Calculated properties

MgSnF₆ in Fm3̄m, at 4 GPa | HSE06 | calculated Eg: 7.86 eV
InGa₄P₃As₂ in I4̄m2 | PET-MAD-S 1.6 (machine-learned potential) | average volume per atom: 22.2 A^3/atom
MgV4AlC2 in P-6m2 | PBEsol | bulk modulus K: 148 GPa
Li6ZrSn in Amm2 | GAM | enthalpy of formation: 0.13 eV/atom
Cs3RbAu2P2 in Pm, -1.5% biaxial strain in the (001) plane | PET-MAD-S 1.6 (machine-learned potential) | average volume per atom: 33.8 A^3/atom
CoAuSn4 in P4/mmm | mBEEF | calculated Eg: 0.00 eV
MgZnCl4 in I-4 | PBEsol | maximum zone-centre vibrational frequency of the computational cell: 371.9 cm⁻¹ | alloy formation enthalpy from the I4̄2d parent compounds ZnCl₂ and MgCl₂: 0.651 meV/atom
Sc3BiSe4Cl4 in Cm | LDA | effective mass of electrons: 0.93 m_e
Mo₅W₄ in P3̄m1 | HSE06 | enthalpy of formation: -0.01 eV/atom
wurtzite ZnSe in P6₃mc, +2% biaxial strain in the (11-20) plane, other dimensions held | PBEsol | E_strained − E_unstrained: 7.621 meV/atom | mean biaxial stress (tension positive): 2.797 GPa
alpha-AgAlO₂, +1% biaxial strain in the (0001) plane, other dimensions held | LDA | E_strained − E_unstrained: 2.306 meV/atom | mean biaxial stress (tension positive): 4.000 GPa
La₂RuGe in Amm2 | PBEsol (remark: doubtful) | mean nearest-neighbour distance: 2.652 Å | a-axis length: 4.197 Å | lattice constant c: 10.15 Å
Mo2IrRh in I4/mmm | r2SCAN | average volume per atom: 14.6 A^3/atom
Ca2MgS3 in Immm | PBEsol | directionally averaged hole effective mass (harmonic mean): 0.491 m_e | arithmetic mean of the Voigt and Reuss shear moduli: 42.87 GPa | isotropic Young's modulus in the Voigt–Reuss–Hill (VRH) scheme: 105.6 GPa | VRH Poisson's ratio: 0.232 | polycrystalline longitudinal elastic wave velocity vl: 6.771 km/s
scheelite-type ZrGeO₄, -0.75% biaxial strain in the (001) plane | r2SCAN | lowest zone-center optical phonon frequency (negative if imaginary): 168.5 cm⁻¹
GaSbO₃ in R3m | r2SCAN | calculated Eg (direct): 3.945 eV
Na₂MgZnAs₂ in P4̄m2 | HSE12s | calculated Eg: 1.14 eV
TiV2C2 in C2/m | HSE06 | calculated Eg: 0.00 eV
CaSc₂Te₃ in P3̄m1 | vdW-DF-C09 | enthalpy of formation: -1.37 eV/atom
ordered Mg₀.₅Zn₀.₅La in P4/mmm | PBEsol | elastic stiffness constant C13: 36.17 GPa | elastic stiffness constant C33: 49.68 GPa | elastic stiffness constant C44: 38.71 GPa | direction-averaged ωp: 3.690 eV | ħω_p,ab: 3.408 eV | c-axis Drude plasma frequency: 4.197 eV
CuSnPTe in R3m | r2SCAN | average volume per atom: 25.7 A^3/atom
InGa₂BAs₄ in Pm | PBEsol | arithmetic mean of the Voigt and Reuss shear moduli: 41.69 GPa | isotropic Young's modulus in the Voigt–Reuss–Hill (VRH) scheme: 105.0 GPa | VRH Poisson's ratio: 0.259 | hardness (Vickers, empirical estimate): 6.295 GPa | polycrystalline longitudinal elastic wave velocity vl: 4.847 km/s | polycrystalline transverse sound velocity: 2.763 km/s
FrTl2NbS4 in I-42m, +1.6% uniaxial strain along [110], other dimensions held | r2SCANh | calculated Eg: 3.45 eV
B1 CdSe, -2.4% biaxial strain in the (110) plane | HSE06 (remark: doubtful) | calculated Eg (direct): 1.704 eV [measured: unstrained CdSe (hexagonal, P63mc): band gap = 1.74 eV]
CaRhNiGe₂ in I4̄m2, on the lattice of CaRhNiSi2 | HSE06 | lowest zone-center optical phonon frequency (negative if imaginary): 143.2 cm⁻¹
zincblende GaSb, +2.25% shear strain between [110] and [001] | PBEsol on HSE06 bands+SOC | one-third of the trace of the electron mobility tensor at 300 K: 32990 cm2/V·s | orientation-averaged mobility of holes at 300 K: 2235 cm2/V·s [measured: unstrained GaSb (ZnS type, F-43m): electron mobility = 4000 cm²/(V s); unstrained GaSb (sphalerite, F-43m): hole mobility = 1400 cm²/(V s) (298 K)]
Sr2SeI2 in P-3m1 | rVV10 | directionally averaged hole effective mass (harmonic mean): 0.585 m_e | arithmetic mean of the Voigt and Reuss shear moduli: 10.58 GPa | isotropic Young's modulus in the Voigt–Reuss–Hill (VRH) scheme: 27.21 GPa | elastic stiffness constant C11: 40.88 GPa | elastic stiffness constant C12: 13.88 GPa
stannite CuZn2InS4 in I-42m | r2SCANh | calculated Eg (direct): 1.908 eV
MgZn5Te6 in P3m1, +1.6% biaxial strain in the (10-10) plane, other dimensions held | r2SCAN | E_strained − E_unstrained: 5.051 meV/atom | mean biaxial stress (tension positive): 1.659 GPa
SrGdZn₂Ga₂ in P3̄m1 | PBEsol | lowest zone-center optical phonon frequency (negative if imaginary): 80.21 cm⁻¹
D022-TiGa₃ in I4/mmm | PBEsol (remark: without LO-TO splitting) | highest optical phonon frequency at Γ: 276 cm⁻¹
W₃NbGeSi₇ in P4mm | HSE06 | calculated Eg: 0.00 eV